Calculated properties

Compound & System & Theory & Remark & Result \\
\hline
In2O3 (Ia-3) with Sn on 3.12% of the In sites (9.5×10²⁰ cm⁻³) & periodic array of neutral dopants, site beside 6 O, at the undoped r2SCAN lattice, site symmetry -3, no spin-orbit coupling & TASK on r²SCAN geometries & the same calculation in HSE06 missed its lab check; another form is close in energy, and other methods may prefer it & Fermi level above the valence band edge 3.684 eV; rise of the absorption edge 1.030 eV; optical effective mass of the electrons 0.398 m_e; unscreened plasma energy 1.82 eV \\
In2O3 (Ia-3) with Ta on 3.12% of the In sites (9.5×10²⁰ cm⁻³) & periodic array of neutral dopants, site beside 6 O, at the undoped r2SCAN lattice, site symmetry 2, no spin-orbit coupling & TASK on r²SCAN geometries & the same calculation in HSE06 missed its lab check; another form is close in energy, and other methods may prefer it & Fermi level above the valence band edge 4.174 eV; rise of the absorption edge 1.531 eV; optical effective mass of the electrons 0.530 m_e; unscreened plasma energy 2.23 eV \\
InGaZnO$_{4}$ (space group R3m) doped with 3.1×10²¹ cm⁻³ W on 25% of the In sites & ordered uncharged dopants in a crystal with separate gallium and zinc layers, r2SCAN-optimized lattice of the undoped material, spin-orbit effects ignored & r²SCAN & the same calculation in HSE06 missed its lab check; dopant states pin the Fermi level, so the carrier count is an estimate & Fermi level above the valence band edge 2.783 eV; rise of the absorption edge 1.039 eV \\
R3m InGaZnO$_{4}$ with Zr substituted for 6.25% of the In atoms (7.7×10²⁰ cm⁻³) & ordered uncharged dopants in a crystal with separate gallium and zinc layers, r2SCAN-optimized lattice of the undoped material, spin-orbit effects ignored & LAK on r²SCAN geometries & the same calculation in HSE06 missed its lab check & Fermi level above the valence band edge 2.970 eV; rise of the absorption edge 1.001 eV; optical effective mass of the electrons 0.397 m_e; unscreened plasma energy 1.63 eV \\
GaAs (F-43m) with Si on 6.25% of the Ga sites (1.4×10²¹ cm⁻³) & periodic array of neutral dopants, at the undoped r2SCAN lattice, no spin-orbit coupling & TASK on r²SCAN geometries & the same calculation in HSE06 missed its lab check; the sampled k-points may miss some valleys & Fermi level above the valence band edge 2.259 eV; rise of the absorption edge 0.815 eV; optical effective mass of the electrons 0.239 m_e; unscreened plasma energy 2.81 eV \\
4H polytype of SiC (P6₃mc) with antimony substituted for 2.78% of its silicon atoms (1.3×10²¹ dopants per cm³) & neutral dopants periodically arranged on quasi-cubic sites (4 C neighbors, symmetry 3m), undoped lattice constants from r2SCAN, SOC omitted & HSE06 on r²SCAN geometries & this method missed its lab check; another form is close in energy, and other methods may prefer it & Fermi level above the valence band edge 3.434 eV; optical effective mass of the electrons 0.432 m_e; unscreened plasma energy 2.07 eV \\
InAs (F-43m) with Se on 6.25% of the As sites (1.1×10²¹ cm⁻³) & periodic array of neutral dopants, at the undoped r2SCAN+rVV10 lattice, no spin-orbit coupling & r²SCAN & the same calculation in HSE06 missed its lab check; the sampled k-points may miss some valleys & Fermi level above the valence band edge 1.555 eV; rise of the absorption edge 1.547 eV; optical effective mass of the electrons 0.256 m_e; unscreened plasma energy 2.44 eV \\
F-43m SiGe containing 3.7×10²⁰ cm⁻³ of Bi_Si defects (1.56% of Si sites) & neutral dopants arranged periodically in an ordered alloy, fixed undoped r2SCAN cell, without spin-orbit interaction & TASK on r²SCAN geometries & the same calculation in HSE06 missed its lab check & Fermi level above the valence band edge 1.177 eV \\